Simulation summary

Formula & Functional & Remark & Activation energy (E$_a$) relative to the adsorbed reactant state [eV] \\
\hline
the reaction cyclo[C(CH3)(NCH3)N(CH3)Si]* → SiN(C(CH3)(NCH3))(CH3)* on Ru(10-11) & optB88-vdW//rev-vdW-DF2 & the same calculation in rev-vdW-DF2 missed its lab check; a pose with a barely broken bond is lower; DFT didn't follow the whole path & 0.56 \\
the reaction IrF5* → IrF4* + F* on Ir(211) & optB88-vdW//rev-vdW-DF2 & the same calculation in rev-vdW-DF2 missed its lab check & 0.13 \\